Calculated properties

crystal	space group	system	method	remark	result
MnMoO<sub>4</sub>	C2/c, monoclinic	-	SCAN+rVV10	not the ground state	highest spin magnetic moment among all atomic sites 4.443 μ_B
OsS2Br12	C2/m	on the lattice of OsSe2Br12	hybrid DFT (HSE06)	-	highest spin magnetic moment among all atomic sites 1.390 μ_B
K<sub>2</sub>SI<sub>3</sub>Br<sub>3</sub>	Fmm2, orthorhombic	+1.6% biaxial strain in the (001) plane	r2SCAN+D3(BJ)	-	theoretical minimum direct band gap 1.328 eV
Al<sub>2</sub>TeO<sub>6</sub>	P-31m, trigonal	-	DFT-LDA	-	orientationally averaged effective hole mass (harmonic average) 0.920 m₀
CoGa<sub>2</sub>	P4/mmm, tetragonal	-	PBEsol+DMFT	-	theoretical electronic band gap 0.00 eV
BaCdMnZn2As2O2	I4mm	on the lattice of BaSrMnZn2As2O2	DFT (PBEsol)	-	net magnetization 0.51 Bohr magnetons per atom
Sc<sub>4</sub>ZnC<sub>2</sub>Pb	P-6m2, hexagonal	-	PET-OMAD-S (machine-learned potential)	-	lowest zone-center optical phonon frequency (negative if imaginary) 40.38 cm^-1
Ti<sub>3</sub>Pd<sub>3</sub>Si<sub>2</sub>Ge	P-6, hexagonal	-	MACE-MPA-0 (machine-learned potential)	-	cell volume per atom 15.1 Å³/atom
La<sub>2</sub>AlTe	R-3m, rhombohedral	-	WC	-	N(E) within ~0.2 eV of E<sub>F</sub> 0.639 states/eV per atom; average electron speed at the Fermi level 3.548 10⁵ m/s
Co7Cu	Fm-3m	-	BEEF-vdW	-	single-crystal elastic constant C44 120.9 GPa; highest spin magnetic moment among all atomic sites 1.717 μ_B; isotropic Poisson ratio (VRH) 0.308; polycrystalline P-wave velocity 5.668 km s⁻¹; transverse acoustic velocity v<sub>T</sub> in polycrystalline form 2.986 km s⁻¹; Debye characteristic temperature from elastic data 444.4 K
Ti2FeCo9	P4/mmm	-	optPBE-vdW	-	net magnetization 0.57 Bohr magnetons per atom
Au<sub>4</sub>Ag<sub>2</sub>In<sub>3</sub>	C2/m, monoclinic	-	hybrid DFT (HSE06)	-	N(E) within ~0.2 eV of E<sub>F</sub> 0.259 states/eV per atom
Rh<sub>3</sub>NiAl<sub>4</sub>	P4/mmm, tetragonal	-	HISS+SOC	-	N(E) within ~0.2 eV of E<sub>F</sub> 0.187 states/eV per atom
Y2TiAg6	P6/mmm	-	mBEEF	-	N(E) within ~0.2 eV of E<sub>F</sub> 0.838 states/eV per atom
MoIrNi	P2<sub>1</sub>/m, monoclinic	-	DFT (r2SCAN)	-	shortest Ni nearest-neighbour distance 2.584 Å; distance from nickel to the furthest atom in its first coordination sphere 2.776 Å
Ga<sub>3</sub>Al<sub>5</sub>P<sub>7</sub>As	R3m, rhombohedral	-0.75% biaxial strain in the (0001) plane	hybrid DFT (HSE06)	-	lattice constant a 3.852 Å; unit-cell edge length c 76.34 Å; crystallographic density D<sub>x</sub> 3.229 g cm⁻³; average distance from each atom to its closest neighbor 2.363 Å; shortest Ga nearest-neighbour distance 2.362 Å; distance from gallium to the furthest atom in its first coordination sphere 2.367 Å